DFT results

Al-terminated D0₂₃-ZrAl3(110) with adsorbed Al(N(CH3)2)F2 was studied in rev-vdW-DF2, where its shortest bond from adsorbate Al to surface Al equals 2.84 Å, its shortest bond from adsorbate Al to surface Zr equals 2.90 Å, its shortest bond from adsorbate N to surface Al equals 2.01 Å, its shortest bond from adsorbate F to surface Al equals 1.90 Å, its Al-N bond length within the adsorbate equals 1.97 Å and its C-N bond length within the adsorbate equals 1.48 Å.

AlCl3 adsorbed on Al-terminated γ-TiAl(110) precovered with 17.5 F per nm² (slab cell with a surface area of 1.37 nm²) was studied in rev-vdW-DF2 (remark: the surface itself rearranges; an adsorbed state may be short-lived; the layer has a lower arrangement that the search missed; the search may have missed a lower arrangement of the layer; may include a further rebuilding of the surface), where its shortest bond from adsorbate Al to surface Al equals 3.00 Å, its shortest bond from adsorbate Cl to surface Al equals 2.37 Å and its longest Al-Cl bond length within the adsorbate equals 2.26 Å.